DFT results

In3GaAl2Te6 (Cm) / PBEsol+D3(BJ) (remark: doubtful: it includes the strain energy of another functional's geometry) / energy relative to the composition-weighted average of Ga2AlTe3 and In2AlTe3 in their C2/m forms: 7.948 meV per atom